| Crystal | Space group | Functional | μ_orb of Fe (spins ∥ b) [μ_B] | μ_orb of Al (spins ∥ b) [μ_B] |
|---|---|---|---|---|
| Al2FeRu | #123 | r2SCAN with spin–orbit coupling | 0.077 | -0.003 |